Simulation summary

A neutral Y-on-Sc antisite defect (Y_Sc) in Y₅Sc₃As₈ (R-3m, No. 166) (simulation box of 32 atoms) was studied in MN12-SX, where its theoretical width of the largest electronic gap close to EF equals 0.202 eV and its theoretical HOMO-LUMO energy gap ΔEHL equals 0.202 eV.

Within r²SCAN+D3(BJ), In₂S₃ (Pbam, No. 55) is found to have a length of lattice vector a of 9.564 Å, a b of 13.19 Å and a cell parameter along the c axis of 3.796 Å.